Simulation summary

Si, Vac<sub>Si</sub>–Li<sub>i</sub> complex, net spin 2 μB at charge -1 and 1 μB at charge -2; r2SCAN meta-GGA (remark: the spin is unsure; one charge would lose its carrier to a band; such energies were too low in their lab check); vertical excitation energy from the defect level to the CBM, initial charge state -2 0.08 eV; vertical photoluminescence energy for hole capture at charge -2 0.69 eV
elementary step CH<sub>3</sub>F* + * → CH<sub>3</sub>* + F* on Mo(110); rev-vdW-DF2 (remark: not checked against measurements); Δ<sub>r</sub>E for separately adsorbed species -2.29 eV
SrHfO<sub>3</sub> (perovskite, 8 f.u. cell, 4 Ca in place of Sr), one quasi-random cell, stress-free, space group Pm, pseudocubic axes a ≤ b ≤ c; DFT (PBEsol) (remark: not checked against measurements; the perovskite cell's tilts and polarity may come from its cation order); average bond angle at anions shared by neighboring octahedra 150.7 °; largest absolute difference between a cell angle and 90° 1.1 °
isolated neutral Si–Se diatomic system, lowest electronic state found, classical scattering by the repulsive part of the potential, by centre-of-mass energy; scalar-relativistic ωB97M-V (remark: not checked against measurements); elastic momentum-transfer cross section Q<sub>m</sub> at 100 eV 3.44 Å²; elastic momentum-transfer cross section Q<sub>m</sub> at 300 eV 1.97 Å²; elastic momentum-transfer cross section Q<sub>m</sub> at 1000 eV 0.991 Å²; elastic momentum-transfer cross section Q<sub>m</sub> at 3000 eV 0.458 Å²